lanthanum dititanate pyrochlore, [110] axis strained uniaxially by +1.5% by r2SCAN => energy difference ΔE with respect to the unstrained lattice 2.036 meV/atom, uniaxial normal stress (compression negative) 3.552 GPa
Ir3Co (Cmmm), +1.5% biaxial strain in the (001) plane by PET-OMat-S (machine-learned potential) => energy difference ΔE with respect to the unstrained lattice 10.11 meV/atom, direction-averaged in-plane stress σip (positive for tension) 7.700 GPa
Au₃Cu₃Sn₂ (Amm2, #38), [100] axis strained uniaxially by +1.5% by PET-OMat-S (machine-learned potential) => energy difference ΔE with respect to the unstrained lattice 0.439 meV/atom, uniaxial normal stress (compression negative) 0.548 GPa
Co3NiSi8 (Cmmm), +2% uniaxial strain along [100], other dimensions held by PET-OMat-S (machine-learned potential) => energy difference ΔE with respect to the unstrained lattice 3.584 meV/atom, uniaxial normal stress (compression negative) 4.244 GPa
cadmium diarsenide (CdAs₂) (I4₁22, #98), (001) plane strained biaxially by +2% by PBEsol => energy difference ΔE with respect to the unstrained lattice 3.551 meV/atom, direction-averaged in-plane stress σip (positive for tension) 1.193 GPa
FeCr2Se4 (C2/m), +3% biaxial strain in the (010) plane, other dimensions held by MACE-MPA-0 (machine-learned potential) => energy difference ΔE with respect to the unstrained lattice 10.35 meV/atom, direction-averaged in-plane stress σip (positive for tension) 2.800 GPa
S₁₀Sn₃Ti₂ (C2/m, #12), [010] axis strained uniaxially by +0.75% by PBE+D3(BJ) => energy difference ΔE with respect to the unstrained lattice 0.425 meV/atom, uniaxial normal stress (compression negative) 0.932 GPa
Cu₉NiPt₂ (P4/mmm, #123), -3% (110) biaxial strain, out-of-plane dimension fixed by PW91 => energy difference ΔE with respect to the unstrained lattice 29.27 meV/atom, direction-averaged in-plane stress σip (positive for tension) -13.63 GPa
ordered W₀.₅Mo₀.₅Se₂ (Pmma, #51), (100) plane strained biaxially by +2% by GFN1-xTB (tight binding) => energy difference ΔE with respect to the unstrained lattice 8.297 meV/atom, direction-averaged in-plane stress σip (positive for tension) 3.314 GPa
AlN₆Sc₅ (C2/m, #12), -1.5% (001) biaxial strain, out-of-plane dimension fixed by PBEsol => energy difference ΔE with respect to the unstrained lattice 8.835 meV/atom, direction-averaged in-plane stress σip (positive for tension) -8.808 GPa
GaIn₂N₃ (Cm, #8), [001] axis strained uniaxially by +2.4% by PBE => energy difference ΔE with respect to the unstrained lattice 4.116 meV/atom, uniaxial normal stress (compression negative) 3.813 GPa
YNi5 (P6/mmm), +3% biaxial strain in the (0001) plane by MACE-MPA-0 (machine-learned potential) => energy difference ΔE with respect to the unstrained lattice 19.80 meV/atom, direction-averaged in-plane stress σip (positive for tension) 7.194 GPa
B2 rubidium chloride, [110] axis strained uniaxially by +2.4% by SevenNet-l3i5 (machine-learned potential) => energy difference ΔE with respect to the unstrained lattice 0.914 meV/atom, uniaxial normal stress (compression negative) 0.373 GPa
MgZn3O4 (Pmm2), +0.75% biaxial strain in the (001) plane by PBE => energy difference ΔE with respect to the unstrained lattice 0.455 meV/atom, direction-averaged in-plane stress σip (positive for tension) 0.733 GPa
aluminum arsenide (AlAs), [111] axis strained uniaxially by -3% by PBEsol => energy difference ΔE with respect to the unstrained lattice 8.154 meV/atom, uniaxial normal stress (compression negative) -3.749 GPa
ordered Sn₀.₅Ge₀.₂₅Si₀.₂₅ (P3m1, #156), [0001] axis strained uniaxially by +1% by PBE (remark: doubtful) => energy difference ΔE with respect to the unstrained lattice 0.744 meV/atom
Hf₂Se₈TiZr (P-3m1, #164), +2.4% (0001) biaxial strain, out-of-plane dimension fixed by optB88-vdW => energy difference ΔE with respect to the unstrained lattice 11.90 meV/atom, direction-averaged in-plane stress σip (positive for tension) 3.014 GPa
cobalt metatitanate (CoTiO₃) (R-3, #148), (10-10) plane strained biaxially by +1.5% by rigid-ion Morse (force field) => energy difference ΔE with respect to the unstrained lattice 4.065 meV/atom, direction-averaged in-plane stress σip (positive for tension) 3.979 GPa
pseudobrookite-type magnesium dititanate, (100) plane strained biaxially by -2% by PBEsol => energy difference ΔE with respect to the unstrained lattice 7.569 meV/atom, direction-averaged in-plane stress σip (positive for tension) -5.396 GPa
CoGeLi₂O₄ (P2/m, #10), [010] axis strained uniaxially by +2% by rigid-ion Morse (force field) => energy difference ΔE with respect to the unstrained lattice 3.182 meV/atom, uniaxial normal stress (compression negative) 5.583 GPa
Sc3InN4 (C2/m), -1.5% biaxial strain in the (001) plane by PET-OMAD-S+D3(BJ) (machine-learned potential) => energy difference ΔE with respect to the unstrained lattice 7.055 meV/atom, direction-averaged in-plane stress σip (positive for tension) -6.885 GPa
ordered GaP₀.₅As₀.₅ (P-4m2, #115), (100) plane strained biaxially by -0.5% by MACE-MPA-0 (machine-learned potential) => energy difference ΔE with respect to the unstrained lattice 0.507 meV/atom, direction-averaged in-plane stress σip (positive for tension) -0.732 GPa
ordered Hf₀.₅Zr₀.₅S₂ (P-3m1, #164), (0001) plane strained biaxially by -1.6% by MACE-MPA-0+D3(BJ) (machine-learned potential) => energy difference ΔE with respect to the unstrained lattice 6.550 meV/atom, direction-averaged in-plane stress σip (positive for tension) -3.086 GPa
Sc2InAlN4 (C2/m), +2.25% shear strain between [010] and [100] by PBE => energy difference ΔE with respect to the unstrained lattice 1.405 meV/atom, shear stress σs 1.798 GPa